According to r²SCAN+rVV10, orthorhombic strontium hydride iodide (SrHI) (space group #62) has a formation energy of -1.34 eV per atom. At the r2SCAN level, hexagonal Th7Ni3 (space group #186) shows a density of 11.54 g/cm³, an energy above competing phases of -3 meV/atom, a cohesive energy of 5.81 eV/atom and a states at Fermi level of 1.08 per eV per atom.